First-principles data

one-shot HSE06 on r2SCAN+rVV10 orbitals and geometries gives a free-standing (-111) film of 6 cation layers cut from monoclinic (P21/c) Hf0.5Zr0.5O2 (Hf and Zr in alternate planes, with 2 H2O taken up on each face, doped with 1 Ti for Hf per 44 Å² cell, dopants in the second cation layer at the face with the higher vacuum level before doping) (remark: not checked against measurements) an E_sol (from rutile TiO₂, releasing m-HfO₂) of 0.416 eV per Ti.